DFT results

Compound  Space group  System  Theory  Remark  Result
Mn$_2$FeNi  I-4m2  -  DFT (PBEsol)  doubtful  D(E) averaged from about 0.4 eV below to about 0.4 eV above E$_F$ 1.030 states/eV per atom; spin polarization near E$_F$ 2.26 %
Sc5AuCu4  P4/mmm  (101) surface, 12.7 Å film  optB88-vdW  -  work function Φ 3.83 eV
ScGeSe  P4/nmm  Y-on-Sc substitution (YSc), 25% Y doping  DFT-LDA  -  D(E) averaged from about 0.4 eV below to about 0.4 eV above E$_F$ 0.408 states/eV per atom
La$_4$InGe  P2$_1$/m  neutral La interstitial ($\mathrm{La_{i}}$), vs. pure elements, 24 atoms/cell  r2SCAN meta-GGA  -  E$_f$ 0.72 eV
Cs$_3$Ag$_3$As$_2$  R-3m  -  PET-MAD-S 1.6+D3(BJ) (machine-learned potential)  -  elastic constant C$_{44}$ 9.82 GPa; ν$_{VRH}$ 0.340; polycrystalline longitudinal elastic wave velocity v$_l$ 2.421 km/s; transverse elastic wave velocity in the polycrystal 1.192 km/s; θ$_D$ from elastic constants 125.3 K
Sn3Sb2As  I4/mmm  (110) surface, 12.0 Å film  SCAN+rVV10  doubtful: it includes the strain energy of another functional's geometry  surface energy γ 0.45 J m-2
SnSi$_3$  P3m1  Ge-on-Sn substitution (GeSn) (site 2 of 2), 1 in every 8 substituted  TM  -  D(E) averaged from about 0.4 eV below to about 0.4 eV above E$_F$ 0.084 states/eV per atom
Ba$_2$V$_5$O$_9$  P4/mmm  neutral O-site vacancy ($\mathrm{v_{O}}$) (site 4 of 4), vs. pure elements, 32 atoms/cell  r2SCAN+rVV10  doubtful  E$_f$ 5.56 eV